Computed values

At the r²SCAN on r²SCAN+rVV10 geometries level, the reaction Si-Si + NH3 → Si-NH2 + H-Si of one molecule with one Si-Si bond in Si₄₀C₄₄H₆₀ model of a-SiC:H at 42 at% H (one representative bond, r = 2.21 Å, attacked atom Si (neighbors H ×1, C ×2, Si ×1), leaving atom Si (neighbors C ×3, Si ×1, angles to the bond 88°/100°/115°)) (remark: not checked against measurements; the glass is a bond-switching model) shows an energy of the unreacted molecule adjacent to the bond vs. the isolated molecule and guest-free glass of 0.18 eV.
At the rev-vdW-DF2 on r²SCAN+rVV10 geometries level, the reaction Si-OH + HF → Si-F + H2O of one molecule with one Si-OH bond in amorphous SiO₂ (OH/Si = 1/6, modeled as Si₃₆O₇₅H₆) (at a representative 1.61 Å Si–O bond, with the attacked Si coordinated by 4 O, and the leaving O by 1 H and 1 Si at 127° to that bond) (remark: not checked against measurements; the glass is a bond-switching model) shows an energy of the unreacted molecule adjacent to the bond vs. the isolated molecule and guest-free glass of -0.47 eV.
According to r²SCAN+rVV10, the reaction Si-N + H2O → Si-OH + H-N of one molecule with one Si-N bond in Si₄O₅N₂ in non-crystalline form (cleavage of one 1.75 Å bond selected for a low-lying TS, attacked Si coordinated to 2 O and 2 N, departing N to 3 Si at 115° and 129° relative to the cleaved bond) (remark: not checked against measurements; a learned potential made the glass) has an energy of the unreacted molecule adjacent to the bond vs. the isolated molecule and guest-free glass of -0.63 eV.
At the r²SCAN+rVV10 level, the reaction P-O + NH3 → P-NH2 + H-O of one molecule with one P-O bond in B- and P-doped silica glass with B:P:Si = 3:2:14 (simulated as Si₂₈B₆P₄O₇₅) (attack on P in one PO4 unit, breaking a representative 1.56 Å bond to the O that bridges 1 P and 1 Si at 151°) (remark: not checked against measurements; the glass is a bond-switching model) shows an energy of the unreacted molecule adjacent to the bond vs. the isolated molecule and guest-free glass of -0.36 eV.
At the r²SCAN on r²SCAN+rVV10 geometries level, the reaction B-O + HF → B-F + H-O of one molecule with one B-O bond in borosilicate glass with four B to 15 Si (modelled as Si30B8O72) (at one 1.36 Å bond picked as typical, with the attacked B bonded to 3 O, and the leaving O to 1 B and 1 Si at an angle of 143° to the bond) (remark: not checked against measurements; the glass is a bond-switching model) shows an energy of the unreacted molecule adjacent to the bond vs. the isolated molecule and guest-free glass of -0.29 eV.
According to r²SCAN+rVV10, the reaction Si-C + H2 → Si-H + H-C of one molecule with one Si-C bond in hydrogenated amorphous silicon carbon nitride (SiCN:H) with 39 at.% H (model composition Si₃₆N₂₂C₂₈H₅₄) (for one 1.92 Å Si–C bond selected for low transition-state energy, attacked Si coordinated by 2 N and 2 C, leaving C by 1 H and 3 Si, at 93°, 102° and 146° to the breaking bond) (remark: not checked against measurements; the glass is a bond-switching model) has an energy of the unreacted molecule adjacent to the bond vs. the isolated molecule and guest-free glass of -0.11 eV.
According to PBE0-D3(BJ) on r²SCAN+rVV10 geometries, the reaction Hf-O + H2 → Hf-H + H-O of one molecule with one Hf-O bond in HfSiO₄ in non-crystalline form (one scissile bond of 2.1 Å selected for a low-lying transition state, with 5 O around the target Hf and 3 Hf around the leaving O, whose other bonds are at 97° and 108° to it) (remark: not checked against measurements; a learned potential made the glass; the search is unsure in glasses with a metal) has an energy of the unreacted molecule adjacent to the bond vs. the isolated molecule and guest-free glass of -0.08 eV.
According to rev-vdW-DF2 on r²SCAN+rVV10 geometries, the reaction Si-O + H2O → Si-OH + H-O of one molecule with one Si-O bond in low-density SiO₂ glass (representative scissile bond of 1.61 Å, attacked Si center 4-fold coordinated by O, departing O 2-fold by Si with a bond angle of 146°) (remark: not checked against measurements; the glass is a bond-switching model) has an energy of the unreacted molecule adjacent to the bond vs. the isolated molecule and guest-free glass of -0.37 eV.
According to r²SCAN+rVV10, the reaction Si-Si + HF → Si-F + H-Si of one molecule with one Si-Si bond in amorphous H₁₂Si₁₀₈ (a-Si:H, 10 at.% H) (for a typical Si–Si bond of 2.36 Å, with 4 Si neighbors on the attacked atom and 4 on the leaving atom, whose other bonds make angles of 88°, 102° and 111° with this bond) (remark: not checked against measurements; a learned potential made the glass; some cells of the glass have a lower form) has an energy of the unreacted molecule adjacent to the bond vs. the isolated molecule and guest-free glass of 0.59 eV.
At the PBE0-D3(BJ) on r²SCAN+rVV10 geometries level, the reaction Si-O + H2O → Si-OH + H-O of one molecule with one Si-O bond in amorphous organosilicate dielectric (SiCOH) with a CH₂ bridge fraction of 0.25 (model composition Si₃₂C₁₆O₄₈H₃₂) (one site chosen for a low-lying TS, d(Si–O) = 1.63 Å, ∠Si–O–Si = 134°, 4 O on the attacked Si, 2 Si on the leaving O) (remark: not checked against measurements; the glass is a bond-switching model) shows an energy of the unreacted molecule adjacent to the bond vs. the isolated molecule and guest-free glass of -0.51 eV.
According to rev-vdW-DF2 on r²SCAN+rVV10 geometries, the reaction Si-C + HF → Si-F + H-C of one molecule with one Si-C bond in hydrogenated amorphous silicon carbon nitride (SiCN:H) with 21 at.% H (model composition Si₄₆N₃₂C₂₆H₂₈) (cleavage of one 1.96 Å bond chosen for a low-lying transition state, between an attacked Si bonded to 1 N and 3 C and a leaving C bonded to 4 Si at 85°, 110° and 132° to the cleaved bond) (remark: not checked against measurements; the glass is a bond-switching model; this glass's gap and easiest reactions may be those of defects) has an energy of the unreacted molecule adjacent to the bond vs. the isolated molecule and guest-free glass of -0.72 eV.
At the rev-vdW-DF2 on r²SCAN+rVV10 geometries level, the reaction Si-O + HF → Si-F + H-O of one molecule with one Si-O bond in amorphous SiO_x network with stoichiometry x = 1.5 (represented by Si₄₄O₆₆) (at one 1.65 Å bond picked for a low product, with the attacked Si bonded to 2 O and 2 Si, and the leaving O to 2 Si at an angle of 153° to the bond) (remark: not checked against measurements; the glass is a bond-switching model) shows an energy of the unreacted molecule adjacent to the bond vs. the isolated molecule and guest-free glass of -0.35 eV.
According to r²SCAN on r²SCAN+rVV10 geometries, the reaction Si-N + HF → Si-F + H-N of one molecule with one Si-N bond in SiBCN glass (H atomic fraction 8%, model stoichiometry Si₂₈B₂₄N₅₄C₈H₁₀) (single typical site: bond length 1.78 Å, Si under attack with 4 N neighbors, departing N with 3 Si neighbors and angles to the bond of 111° and 122°) (remark: not checked against measurements; the glass is a bond-switching model; this glass's gap and easiest reactions may be those of defects) has an energy of the unreacted molecule adjacent to the bond vs. the isolated molecule and guest-free glass of -0.34 eV.
At the r²SCAN+rVV10 level, the reaction Sc-O + H2O → Sc-OH + H-O of one molecule with one Sc-O bond in amorphous Sc2O3 (at one 2.14 Å bond picked as typical, with the attacked Sc bonded to 6 O, and the leaving O to 4 Sc at angles of 97°, 98° and 118° to the bond) (remark: not checked against measurements; a learned potential made the glass; other bonds change too; the search is unsure in glasses with a metal) shows an energy of the unreacted molecule adjacent to the bond vs. the isolated molecule and guest-free glass of 1.39 eV.
At the PBE0-D3(BJ) on r²SCAN+rVV10 geometries level, the reaction Si-H + CH3OH → Si-OCH3 + H2 of one molecule with one Si-H bond in amorphous Si₄₄N₆₂H₂₆ (a model of SiN:H at 20 at.% H concentration) (one typical 1.47 Å bond, first coordination shell of the target Si: 1 × H at 1.47 Å and 3 × N at 1.69, 1.70, 1.71 Å, leaving H 1-fold coordinated by Si) (remark: not checked against measurements; the glass is a bond-switching model) shows an energy of the unreacted molecule adjacent to the bond vs. the isolated molecule and guest-free glass of -0.93 eV.
At the rev-vdW-DF2 on r²SCAN+rVV10 geometries level, the reaction Si-CH3 + NH3 → Si-NH2 + CH4 of one molecule with one Si-CH3 bond in organosilicate glass (SiCOH) with two methyl groups to three Si (modelled as Si27C18O45H54) (at one 1.83 Å bond picked for a low product, with the attacked Si bonded to 3 O and 1 C, and the leaving C to 3 H and 1 Si at angles of 110°, 111° and 113° to the bond) (remark: not checked against measurements; the glass is a bond-switching model) shows an energy of the unreacted molecule adjacent to the bond vs. the isolated molecule and guest-free glass of -0.20 eV.
At the r²SCAN on r²SCAN+rVV10 geometries level, the reaction Si-O + H2O → Si-OH + H-O of one molecule with one Si-O bond in Na₂Si₂O₅ in non-crystalline form (for cleavage of one typical Si–O bond of length 1.63 Å, Si center bound to 4 O, departing O bound to 2 Si and 1 Na, angles at O of 117° and 122° to the bond) (remark: not checked against measurements; a learned potential made the glass; other bonds change too; the search is unsure in glasses with a metal) shows an energy of the unreacted molecule adjacent to the bond vs. the isolated molecule and guest-free glass of -0.78 eV.
According to r²SCAN on r²SCAN+rVV10 geometries, the reaction Si-CH3 + HCl → Si-Cl + CH4 of one molecule with one Si-CH3 bond in Si₂₂C₂₂O₃₃H₆₆ model of organosilicate glass (SiCOH) with a methyl-to-silicon ratio of 1 (for one 1.84 Å Si–C bond selected for low transition-state energy, attacked Si coordinated by 3 O and 1 C, leaving C by 3 H and 1 Si, at 111°, 111° and 112° to the breaking bond) (remark: not checked against measurements; the glass is a bond-switching model) has an energy of the unreacted molecule adjacent to the bond vs. the isolated molecule and guest-free glass of -0.28 eV.
At the r²SCAN on r²SCAN+rVV10 geometries level, the reaction Si-CH3 + HF → Si-F + CH4 of one molecule with one Si-CH3 bond in carbon-doped oxide (SiCOH) with one CH3 for every three Si (amorphous Si₃₀C₁₀O₅₅H₃₀ model) (for one 1.83 Å Si–C bond selected for low transition-state energy, attacked Si coordinated by 3 O and 1 C, leaving C by 3 H and 1 Si, at 109°, 111° and 113° to the breaking bond) (remark: not checked against measurements; the glass is a bond-switching model) shows an energy of the unreacted molecule adjacent to the bond vs. the isolated molecule and guest-free glass of -0.20 eV.
At the rev-vdW-DF2 on r²SCAN+rVV10 geometries level, the reaction Al-N + NH3 → Al-NH2 + H-N of one molecule with one Al-N bond in AlN in non-crystalline form (one Al–N bond (2.06 Å, chosen for a low saddle-point energy), Al under attack 5-fold coordinated by N, leaving N 4-fold by Al at 99°, 116° and 137° to the bond) (remark: not checked against measurements; a learned potential made the glass; other bonds change too; the search is unsure in glasses with a metal) shows an energy of the unreacted molecule adjacent to the bond vs. the isolated molecule and guest-free glass of 0.80 eV.
According to r²SCAN+rVV10, the reaction Zr-O + H2O → Zr-OH + H-O of one molecule with one Zr-O bond in amorphous ZrSiO4 (at one 2.07 Å bond picked for a low transition state, with the attacked Zr bonded to 5 O, and the leaving O to 3 Zr at angles of 99° and 155° to the bond) (remark: not checked against measurements; a learned potential made the glass; other bonds change too; the search is unsure in glasses with a metal) has an energy of the unreacted molecule adjacent to the bond vs. the isolated molecule and guest-free glass of -1.40 eV.
At the PBE0-D3(BJ) on r²SCAN+rVV10 geometries level, the reaction Si-N + H2S → Si-SH + H-N of one molecule with one Si-N bond in Si₃N₄ in non-crystalline form (representative scissile bond of 1.65 Å, attacked Si center 4-fold coordinated by N, departing N 2-fold by Si with a bond angle of 129°) (remark: not checked against measurements; a learned potential made the glass) shows an energy of the unreacted molecule adjacent to the bond vs. the isolated molecule and guest-free glass of 3.45 eV.
According to PBE0-D3(BJ) on r²SCAN+rVV10 geometries, the reaction Ge-S + H2O → Ge-OH + H-S of one molecule with one Ge-S bond in GeS₂ in non-crystalline form (representative scissile bond of 2.23 Å, attacked Ge center 4-fold coordinated by S, departing S 2-fold by Ge with a bond angle of 109°) (remark: not checked against measurements; a learned potential made the glass; other bonds change too) has an energy of the unreacted molecule adjacent to the bond vs. the isolated molecule and guest-free glass of -0.25 eV.
According to r²SCAN+rVV10, the reaction Si-Si + H2O → Si-OH + H-Si of one molecule with one Si-Si bond in silicon-rich amorphous SiN:H network in which H makes up 13% of the atoms (Si₅₂N₅₆H₁₆ cell) (selected typical bond: 2.34 Å, target Si coordination: 3 N and 1 Si, leaving Si coordination: 2 N and 2 Si, angles to the bond at the leaving atom: 98°, 118°, 121°) (remark: not checked against measurements; the glass is a bond-switching model) has an energy of the unreacted molecule adjacent to the bond vs. the isolated molecule and guest-free glass of 0.65 eV.
According to r²SCAN on r²SCAN+rVV10 geometries, the reaction P=O + HF → P(F)-OH of one molecule with one P=O bond in PSG with a 1:8 P:Si atomic ratio (modeled as Si₃₂P₄O₇₄) (at one 1.45 Å bond picked for a low product, with the attacked P bonded to 4 O, and the double bond's O to 1 P) (remark: not checked against measurements; the glass is a bond-switching model) has an energy of the unreacted molecule adjacent to the bond vs. the isolated molecule and guest-free glass of -0.58 eV.
According to rev-vdW-DF2 on r²SCAN+rVV10 geometries, the reaction Si-O + NH3 → Si-NH2 + H-O of one molecule with one Si-O bond in Si₂N₂O in non-crystalline form (for one reaction site picked to give a low-energy product, where O joining 2 Si at 89° is displaced from Si bonded to 2 O and 2 N, breaking a 1.67 Å bond) (remark: not checked against measurements; a learned potential made the glass) has an energy of the unreacted molecule adjacent to the bond vs. the isolated molecule and guest-free glass of 0.58 eV.
According to PBE0-D3(BJ) on r²SCAN+rVV10 geometries, the reaction Si-N + HF → Si-F + H-N of one molecule with one Si-N bond in SiOCN glass (H atomic fraction 11%, model stoichiometry Si₄₀O₄₀N₁₈C₁₀H₁₄) (at one 1.73 Å bond between the attacked Si (bonded to 2 O, 1 N, 1 C) and the leaving N (bonded to 3 Si, at 107° and 135° to the bond), selected for its low transition state) (remark: not checked against measurements; the glass is a bond-switching model) has an energy of the unreacted molecule adjacent to the bond vs. the isolated molecule and guest-free glass of -0.53 eV.
According to r²SCAN+rVV10, the reaction C=C + HF → C(F)-CH of one molecule with one C=C bond in a-C:H network whose H atomic fraction is 36% (represented by C₉₆H₅₄) (at one 1.34 Å bond picked for a low transition state, with the attacked C bonded to 3 C, and the double bond's other C to 1 H and 2 C at angles of 116° and 128° to the bond) (remark: not checked against measurements; the glass is a bond-switching model) has an energy of the unreacted molecule adjacent to the bond vs. the isolated molecule and guest-free glass of -0.43 eV.
According to r²SCAN+rVV10, the reaction Si-O + NH3 → Si-NH2 + H-O of one molecule with one Si-O bond in amorphous SiO_x network with stoichiometry x = 1.75 (represented by Si₄₀O₇₀) (a single 1.63 Å bond, picked for its low product energy, between the attacked Si (bound to 4 O) and the leaving O (bound to 2 Si, bond angle 139°)) (remark: not checked against measurements; the glass is a bond-switching model) has an energy of the unreacted molecule adjacent to the bond vs. the isolated molecule and guest-free glass of -0.42 eV.
At the r²SCAN+rVV10 level, the reaction Nb-O + H2O → Nb-OH + H-O of one molecule with one Nb-O bond in Nb₂O₅ in non-crystalline form (representative scissile bond of 1.91 Å, attacked Nb center 5-fold coordinated by O, departing O 2-fold by Nb with a bond angle of 151°) (remark: not checked against measurements; a learned potential made the glass; other bonds change too; the search is unsure in glasses with a metal) shows an energy of the unreacted molecule adjacent to the bond vs. the isolated molecule and guest-free glass of -1.07 eV.
According to PBE0-D3(BJ) on r²SCAN+rVV10 geometries, the reaction Mg-O + H2O → Mg-OH + H-O of one molecule with one Mg-O bond in CaMgSi₂O₆ in non-crystalline form (at one 2.02 Å bond picked for a low transition state and for a low product, with the attacked Mg bonded to 5 O, and the leaving O to 1 Si, 1 Mg and 1 Ca at angles of 88° and 118° to the bond) (remark: not checked against measurements; a learned potential made the glass; other bonds change too; the search is unsure in glasses with a metal; includes a lasting rearrangement of the glass) has an energy of the unreacted molecule adjacent to the bond vs. the isolated molecule and guest-free glass of -1.18 eV.
At the rev-vdW-DF2 on r²SCAN+rVV10 geometries level, the reaction Si-O + H2 → Si-H + H-O of one molecule with one Si-O bond in fluorinated silica glass (SiOF) at 7 at.% F (simulated as Si₃₆F₈O₆₈) (representative scissile bond of 1.62 Å, attacked Si center 4-fold coordinated by O, departing O 2-fold by Si with a bond angle of 150°) (remark: not checked against measurements; the glass is a bond-switching model) shows an energy of the unreacted molecule adjacent to the bond vs. the isolated molecule and guest-free glass of -0.15 eV.